DFT results

## Ni20Sn3B6 (Fm-3m, cubic)
DFT (r2SCAN) results
E_hull (compound itself excluded from the hull): 9 meV atom⁻¹
electronic DOS g(EF): 0.65 per eV per atom

## stannous sulfate (Pnma, orthorhombic)
r²SCAN+rVV10 results
self-trapping energy EST of a hole: 0.78 eV
self-trapped hole level depth: 2.50 eV

## LuSiO2(BO3) (P21/c, monoclinic)
DFT (r2SCAN) results
ΔHf: -3.12 eV per atom

## CaHf2Be3 (R-3m, rhombohedral)
DFT (r2SCAN) results
calculated VBM–CBM gap: 0.00 eV

## Bi2SeS2 (P321, trigonal)
rev-vdW-DF2 results
interlayer slip barrier per unit area: 0.54 meV Å⁻²
interlayer slip barrier (harder-to-shear interface if there are two): 0.64 meV Å⁻²

## barium hexafluoroiridate(IV) (R-3, rhombohedral)
hybrid DFT (HSE06) results
remark: the magnetic order is undecided
maximum on-site magnetic moment: 0.53 μB
magnetization: 0.10 T
E(lowest non-FM order) − E(FM): 0.0 meV per magnetic atom

## Mg11Zn4TiS16 (I-42m, tetragonal)
DFT (r2SCAN) results
average volume per atom: 21.9 Å³ per atom

## CoIrB4 (Pmm2, orthorhombic)
DFT (r2SCAN) results
ΔHf: -0.08 eV per atom